crystal	space group	system	theory	remark	ω_max(Γ) [cm⁻¹]
ScPdCuGe2	I-4m2	-	SevenNet-l3i5 (machine-learned potential)	without LO-TO splitting	306
AgZnAsO4	I-4	ε_biax = +1.5% in the (001) plane	DFT (r2SCAN)	without LO-TO splitting	826
CuGeAsTe	R3m	-	DFT (LDA)	without LO-TO splitting	253
ScAg5	P4/mmm	-	DFT (r2SCAN)	without LO-TO splitting	194
MgHgZnSe3	P3m1	-	r²SCAN+D4	without LO-TO splitting	300
NbMoAs2	P3m1	-	PET-OMat-S (machine-learned potential)	without LO-TO splitting	283
K3NaN4Br2	Cm	-	PET-MAD-S 1.6 (machine-learned potential)	without LO-TO splitting	1941
PtPb2	Fm-3m	-	DFT (r2SCAN)	without LO-TO splitting	100
Cd3SeTe2	Pmm2	-	DFT-PBEsol	without LO-TO splitting	183
AgBO2	I-42d	-	MACE-MPA-0 (machine-learned potential)	without LO-TO splitting	938
CdInSbSe	R3m	-	SevenNet-l3i5 (machine-learned potential)	without LO-TO splitting	188
MgGeP2O8	C2/m	-	r²SCAN+D3(BJ)	without LO-TO splitting	1256
LaScRu	P4/nmm	-	DFT-PBEsol	without LO-TO splitting	248
Co3Ga2B2	Cmmm	using the Co3Al2B2 cell parameters	PET-OMat-S (machine-learned potential)	without LO-TO splitting	877
TaNbCu2Si4	P4mm	-	PET-OMAD-S (machine-learned potential)	without LO-TO splitting	374
Ti4Cr	I4/m	-	DFT-PBEsol	without LO-TO splitting	268
Cs3TlF4	R3m	-	DFT-PBEsol	without LO-TO splitting	206
La2Au3Ga	Pmm2	-	DFT (r2SCAN)	without LO-TO splitting	197
BaSF	C2/m	-	hybrid DFT (HSE06)	without LO-TO splitting	513
La3SnO	Pm-3m	ε_biax = +0.8% in the (001) plane	DFT (r2SCAN)	without LO-TO splitting	342
RbNaZnS2	C2/c	-	PET-OMat-S+D3(BJ) (machine-learned potential)	without LO-TO splitting	333
CuHg2AlSe4	I-42m	-	N12	without LO-TO splitting	333
YWB4	P6/mmm	-	PET-OMat-S (machine-learned potential)	without LO-TO splitting	742
InAlSe3	Cc	-	DFT (r2SCAN)	without LO-TO splitting	403